Crystal	Symmetry	Case	Functional	Nearest-neighbor Ir-S distance (charge state +2) [Å]	off-centre displacement of the Ir atom at charge +2 [Å]	Nearest-neighbor Ir-S distance (charge state +1) [Å]	off-centre displacement of the Ir atom at charge +1 [Å]	Nearest-neighbor Ir-S distance (charge state 0) [Å]	off-centre displacement of the Ir atom at charge 0 [Å]
zinc-blende ZnS	F-43m	Ir on Zn's site	HSE06 hybrid DFT	2.26	0.07	2.27	0.01	2.36	0.02